{"compound": "ordered Ga2Si0.5Ge1.5O7", "space_group": "No. 166", "method": "GGA-PBEsol", "volume [Å³ per atom]": 9}
{"compound": "LiAg3I4", "space_group": "I-42m", "system": "+1% biaxial strain in the (001) plane", "method": "GFN1-xTB (tight binding)", "volume [Å³ per atom]": 35}
{"compound": "chalcopyrite BeSiN2", "method": "r²SCAN", "lowest optical phonon at the zone centre (negative if imaginary) [cm⁻¹]": 456.9, "mean electronic relative permittivity": 4.287, "long-wavelength refractive index (mean over directions)": 2.071, "birefringence (extraordinary less ordinary index)": 0.009}
{"compound": "ordered AgAlS1.5Te0.5", "space_group": "No. 5", "method": "HSE", "volume [Å³ per atom]": 23}
{"compound": "HfV3S3Se5", "space_group": "No. 156", "system": "in the unit cell of HfSn3S3Se5", "method": "HSE06+D3(BJ)", "density of states within about 0.4 eV of the Fermi level [states/eV per atom]": 0.308, "spin polarisation near the Fermi level [%]": 71.47, "largest spin moment on one atom [μB]": 1.776}
{"compound": "Cd3Mg3S5Te", "space_group": "No. 156", "method": "r²SCAN+D4", "remark": "doubtful: it includes the strain energy of another functional's geometry", "formation energy [eV per atom]": -1.2}
{"compound": "Ba2CaSeO6", "space_group": "No. 225", "method": "PET-OMAD-S (machine-learned potential)", "volume [Å³ per atom]": 14}
{"compound": "Sc2TiNb3Mo3Ga3", "space_group": "No. 35", "method": "PET-OMAD-S (machine-learned potential)", "volume [Å³ per atom]": 17}
{"compound": "CaRh3InGe", "space_group": "P-6m2", "method": "HSE", "volume [Å³ per atom]": 19}
{"compound": "ordered Mg0.5Zn0.5O", "space_group": "No. 115", "system": "-1.5% biaxial strain parallel to (001)", "method": "r²SCAN0", "theoretical band gap [eV]": 4.5, "experiment": "Mg0.5Zn0.5O (alloy): band gap 4.5 eV (film, metastable solid solution)"}
{"compound": "Ba2PbS3", "space_group": "No. 164", "method": "TASK", "remark": "doubtful", "hole mass (harmonic mean over directions) [m_e]": 1.073}
{"compound": "SrPdH6", "space_group": "No. 166", "system": "ε_[0001] = -1.5%, uniaxial", "method": "GGA-PBEsol", "volume [Å³ per atom]": 10}
{"compound": "HfMoGe4", "space_group": "C2/m", "method": "HSE", "formation energy [eV per atom]": -0.2}
{"compound": "Sc2TiSiC", "space_group": "No. 123", "method": "MACE-MPA-0 (machine-learned potential)", "lowest optical phonon at the zone centre (negative if imaginary) [cm⁻¹]": 105.0}
{"compound": "Sc5InAlN7", "space_group": "No. 160", "method": "r²SCAN+D3(BJ)", "remark": "doubtful: it includes the strain energy of another functional's geometry", "formation energy [eV per atom]": -1.8}
{"compound": "RbTlS", "space_group": "No. 156", "method": "r²SCAN", "volume [Å³ per atom]": 35}